DFT results

## α-cristobalite SiO2(101) with 2.4 OSiMe3 and 2.4 OH per nm², band of the rock of CH3 bonded to Si (mixed with the antisymmetric Si-C stretch of CH3 bonded to Si; the 3rd highest in wavenumber of 3 such; one mode per cell) at the reacting site after the step O-H* + HfCl4 → O-HfCl3* + HCl, 1.6 nm² cell
DFT-PBEsol results
remark: such values missed their lab check in r2SCAN+rVV10; one of several forms of this termination; the product may have lower forms
band position (harmonic approximation): 688 cm⁻¹

## alpha-Al2O3 (space group R-3c), Hf on Al's site next to Zn on Al's site, charge -1, spin 1/2, about C1 symmetry, nucleus: Zn with 6 O at 1.91 to 2.25 Å, part of the defect, 2.82 Å from the atom with the most spin
PBEsol on HSE06 geometries results
remark: the isotropic part lacks core polarization
⁶⁷Zn isotropic hyperfine interaction A_iso: 23.9 MHz
⁶⁷Zn dipolar hyperfine coupling T (A∥ = a_iso + 2T): 0.47 MHz

## first transition state in the aqueous oxidation of the Si-C bond of Si(OH)F2-CH2SiH3 (a cluster model of SiC or SiCO) by peracetic acid, 3 further explicit waters, etchant at 1 mol/L, multistep oxidation; at this point: Si-O forms and H transfer
B3LYP-D4/C-PCM results
internuclear distance of the scissile Si–C bond to the leaving group: 1.853 Å
unsigned wavenumber of the imaginary mode: 382 cm⁻¹
Si-O distance (forming bond): 2.115 Å
angle of the bond being formed to the leaving-group bond: 84 deg

## monoclinic hafnia, Ba_Hf-Va_O, charge -3, spin 1/2, on the O site with 3 Hf at a mean 2.08 Å, about C1 symmetry, nucleus: Ba with 7 O at 2.39 to 3.08 Å, part of the defect, 3.39 Å from the atom with the most spin
r2SCAN on HSE06 geometries results
quadrupole coupling constant eQV_zz/h of ¹³⁷Ba: -122 MHz
net spin within the atom's Voronoi cell: 0.022 electrons